DFT results

pseudomorphic Ni/TiN(111) with a clean, Ti-terminated substrate, 3 ML | r2SCAN+rVV10 (remark: the slab's magnetism may be an artefact) | E_vac − EF 4.30 eV | minimum interatomic distance between the first monolayer and substrate Ti 2.53 Å | QTAIM (Bader) charge per atom of the first layer -0.63 e | magnitude of the Hirshfeld spin moment per top-layer atom 1.01 μB | top-layer d-band center, εd − EF -1.78 eV
Cu on Al(100) in pseudomorphic registry, 3 ML | r2SCAN+rVV10 | E_vac − EF 4.48 eV | minimum interatomic distance between the first monolayer and substrate Al 2.53 Å | magnitude of the Hirshfeld spin moment per top-layer atom 0.00 μB | top-layer d-band center, εd − EF -2.31 eV
pseudomorphic Ir on Zr(0001), 2 monolayers | r2SCAN+rVV10 (remark: the slab's magnetism may be an artefact) | E_vac − EF 5.02 eV | minimum interatomic distance between the first monolayer and substrate Zr 2.67 Å | magnitude of the Hirshfeld spin moment per top-layer atom 1.47 μB | top-layer d-band center, εd − EF -1.63 eV
molybdenum disilicide (MoSi₂) (No. 139), freestanding NW (wire axis ∥ [110], D = 0.58 nm), 9 atoms/cell, cell formula Mo₃Si₆ | r2SCAN meta-GGA (remark: this method missed its lab check on elements' work functions; partly reconstructed from the ideal cut; counted from a Fermi level inside its gap) | electron work function 4.74 eV
H/NiSi(010) (coverage 10.6 atoms nm⁻², clean starting surface, Pnma cell with b shortest), 1.13 nm² supercell | rev-vdW-DF2//r2SCAN+rVV10 (remark: a rebuilt layer, which a real surface needn't reach; the starting surface has a lower form) | φ 4.93 eV | ΔWF vs. unmodified surface 0.06 eV
initially bare Mo(110), after adsorbing 10.7 F per nm², 0.84 nm² cell | rev-vdW-DF2//r2SCAN+rVV10 (remark: r2SCAN+rVV10 missed its lab check on level shifts) | φ 6.01 eV | ΔWF vs. unmodified surface 1.23 eV
iridium (211) surface with adsorbed CHC, supercell area of 1.09 nm² | rev-vdW-DF2 (remark: at best metastable in rev-vdW-DF2) | work function for an areal density of 10.1 adsorbates per nm² 3.72 eV | layer-averaged Bader charge of the adsorbates at a surface density of 10.1 nm⁻² -0.43 e
elemental silver (Ag) (No. 225), freestanding NW (wire axis ∥ [100], D = 0.87 nm), 14 atoms per period | r2SCAN meta-GGA (remark: this method missed its lab check on elements' work functions) | electron work function 3.88 eV
I-adsorbed NiAl(110) (θ = 4.3 I/nm², initially adsorbate-free surface), 0.92 nm² supercell | rev-vdW-DF2//r2SCAN+rVV10 (remark: r2SCAN+rVV10 missed its lab check on level shifts) | φ 4.21 eV | ΔWF vs. unmodified surface -0.68 eV
titanium disilicide (TiSi₂) (No. 70), unsupported (001) film with a thickness of 1.7 nm, made, 8-atomic-layer slab with an ordered overlayer of 5.1 H atoms per nm² adsorbed on its upper surface, axes chosen so that a < b < c | RPBE on rescaled r2SCAN geometries (remark: this method missed its lab check on elements' work functions) | WF (avg. of top and bottom faces) 3.66 eV
CuAl2 (I4/mcm), free-standing 1.48 nm diameter [110] nanowire, 102 atoms per repeat, as Al68Cu34 | r2SCAN meta-GGA (remark: this method missed its lab check on elements' work functions) | electron work function 4.30 eV
initially bare Al(111), after adsorbing 29.0 F per nm², 0.83 nm² cell | rev-vdW-DF2//r2SCAN+rVV10 (remark: a rebuilt layer, which a real surface needn't reach; r2SCAN+rVV10 missed its lab check on level shifts) | φ 4.13 eV | ΔWF vs. unmodified surface -0.11 eV
TiN (100), bare, full inhibitor layer of pyrrole (bound by pyrrole → C4H4N* + ½ H2), grafting density 3.9 molecules/nm², 1.78 nm² simulation cell | r2SCAN+rVV10 | E_vac − EF 4.45 eV
Cu on Pt(100) in pseudomorphic registry, 3 ML | r2SCAN+rVV10 | E_vac − EF 4.45 eV | minimum interatomic distance between the first monolayer and substrate Pt 2.60 Å | QTAIM (Bader) charge per atom of the first layer 0.21 e | magnitude of the Hirshfeld spin moment per top-layer atom 0.00 μB | top-layer d-band center, εd − EF -2.29 eV
O overlayer of adatoms on Si-terminated TaSi₂(101̄2), supercell area of 1.53 nm² | rev-vdW-DF2 (remark: the surface itself rearranges) | work function for an areal density of 13.8 adsorbates per nm² 5.79 eV | layer-averaged Bader charge of the adsorbates at a surface density of 13.8 nm⁻² -1.53 e | work function for an areal density of 15.7 adsorbates per nm² 5.71 eV | layer-averaged Bader charge of the adsorbates at a surface density of 15.7 nm⁻² -1.53 e
RuSi (Pm-3m), free-standing 0.55 nm diameter [110] nanowire, 8 atoms per repeat, as Ru4Si4 | r2SCAN meta-GGA (remark: this method missed its lab check on elements' work functions; magnetic here, unlike the bulk, perhaps spuriously) | electron work function 4.42 eV
an adlayer of CH3C on Mo/N-terminated β-Mo2N(001), 1.08 nm² cell | rev-vdW-DF2 | work function for an areal density of 4.6 adsorbates per nm² 3.09 eV | layer-averaged Bader charge of the adsorbates at a surface density of 4.6 nm⁻² -1.01 e | work function for an areal density of 5.6 adsorbates per nm² 2.88 eV | layer-averaged Bader charge of the adsorbates at a surface density of 5.6 nm⁻² -1.04 e | work function for an areal density of 6.5 adsorbates per nm² 3.12 eV | layer-averaged Bader charge of the adsorbates at a surface density of 6.5 nm⁻² -0.88 e
nickel disilicide (NiSi₂) (No. 225), unsupported (111) film with a thickness of 0.62 nm, made, 6 atomic planes, both surfaces ending in Si 0.78 Å above the adjacent Ni plane as cut | r2SCAN meta-GGA (remark: this method missed its lab check on elements' work functions) | electron work function 4.61 eV
OH adlayer on the Si-terminated ZrSi₂(021) surface (c < a < b), supercell area of 0.92 nm² | rev-vdW-DF2 (remark: the surface itself rearranges; at best metastable in rev-vdW-DF2) | work function for an areal density of 13.1 adsorbates per nm² 3.56 eV | layer-averaged Bader charge of the adsorbates at a surface density of 13.1 nm⁻² -0.80 e
initially bare Ru(0001), after adsorbing 23.8 H per nm², 0.76 nm² cell | r2SCAN+rVV10 (remark: this method missed its lab check on level shifts) | φ 4.76 eV | ΔWF vs. unmodified surface -0.32 eV
bare Co(0001) surface, inhibitor layer of acetylacetone (enol) (bound by Hacac → C5H7O2* + ½ H2), grafting density 0.7 molecules/nm², 1.47 nm² simulation cell | r2SCAN+rVV10 | E_vac − EF 4.27 eV
layer of O adatoms on the (111) surface of Pt, supercell area of 1.29 nm² | rev-vdW-DF2 (remark: lies above a mixture of thinner and denser layers in rev-vdW-DF2) | work function for an areal density of 12.4 adsorbates per nm² 6.48 eV | layer-averaged Bader charge of the adsorbates at a surface density of 12.4 nm⁻² -0.65 e | work function for an areal density of 13.2 adsorbates per nm² 6.54 eV | layer-averaged Bader charge of the adsorbates at a surface density of 13.2 nm⁻² -0.65 e
Ni(110) slab, initially bare, with H surface coverage of 5.9 atoms per square nanometre, 0.68 nm² supercell | r2SCAN+rVV10 (remark: its electronic state is in doubt; this method missed its lab check on level shifts) | φ 4.42 eV | ΔWF vs. unmodified surface 0.11 eV
AlIr (No. 221), unsupported (110) film with a thickness of 4.02 nm, made, 19 ML thick | RPBE on rescaled r2SCAN geometries (remark: this method missed its lab check on elements' work functions) | electron work function 4.91 eV
surface-bound SiH₃ layer on (010)-oriented ScSi with scandium–silicon termination (unit cell with c < a < b), supercell area of 1.16 nm² | rev-vdW-DF2 | work function for an areal density of 3.4 adsorbates per nm² 4.89 eV | layer-averaged Bader charge of the adsorbates at a surface density of 3.4 nm⁻² -0.59 e | work function for an areal density of 4.3 adsorbates per nm² 5.13 eV | layer-averaged Bader charge of the adsorbates at a surface density of 4.3 nm⁻² -0.55 e | work function for an areal density of 5.2 adsorbates per nm² 5.24 eV | layer-averaged Bader charge of the adsorbates at a surface density of 5.2 nm⁻² -0.51 e
an adlayer of SiH3 on Co/Si-terminated CoSi(100), 1.17 nm² cell | rev-vdW-DF2 (remark: at best metastable in rev-vdW-DF2) | work function for an areal density of 7.7 adsorbates per nm² 4.86 eV | layer-averaged Bader charge of the adsorbates at a surface density of 7.7 nm⁻² -0.01 e | work function for an areal density of 10.2 adsorbates per nm² 5.49 eV | layer-averaged Bader charge of the adsorbates at a surface density of 10.2 nm⁻² -0.15 e
cobalt disilicide (CoSi₂) (No. 225), unsupported (100) film with a thickness of 1.24 nm, made, 9 atomic layers, Si-terminated on both sides, ordered N adlayer of 7.1 atoms/nm² on the top surface | PBEsol on rescaled r2SCAN geometries (remark: this method missed its lab check on elements' work functions) | WF (avg. of top and bottom faces) 4.92 eV
an adlayer of NH3 on Al/Co-terminated CoAl(110), 0.91 nm² cell | rev-vdW-DF2 (remark: a forced packing, past saturation) | work function for an areal density of 7.7 adsorbates per nm² 2.67 eV | layer-averaged Bader charge of the adsorbates at a surface density of 7.7 nm⁻² -0.09 e | work function for an areal density of 8.8 adsorbates per nm² 2.75 eV | layer-averaged Bader charge of the adsorbates at a surface density of 8.8 nm⁻² -0.11 e
lone gold atom on a free-standing one-layer 1T-TiS₂ membrane with two S vacancies, one in each face and as near each other as possible, adsorbed state, 46-atom supercell of the sheet | r2SCAN+rVV10 | φ on the metal-atom side 5.52 eV
an adlayer of CN on Si-terminated tetragonal WSi2(112), 1.24 nm² cell | rev-vdW-DF2 (remark: the surface itself rearranges; may be far too high, as forms that rebuild the surface were set aside) | work function for an areal density of 11.3 adsorbates per nm² 7.73 eV | layer-averaged Bader charge of the adsorbates at a surface density of 11.3 nm⁻² -1.42 e | work function for an areal density of 12.9 adsorbates per nm² 8.12 eV | layer-averaged Bader charge of the adsorbates at a surface density of 12.9 nm⁻² -1.28 e
Fe on V(110) in pseudomorphic registry, 1 ML | r2SCAN+rVV10 (remark: the slab's magnetism may be an artefact) | E_vac − EF 4.55 eV | closest film–substrate contact to V, first film layer 2.45 Å | QTAIM (Bader) charge per atom of the first layer -0.29 e | magnitude of the Hirshfeld spin moment per top-layer atom 2.55 μB | top-layer d-band center, εd − EF -1.06 eV
bare W(110) surface, inhibitor layer of benzaldehyde (bound by benzaldehyde → C7H5O* + ½ H2), grafting density 0.7 molecules/nm², 1.48 nm² simulation cell | r2SCAN+rVV10 | E_vac − EF 4.54 eV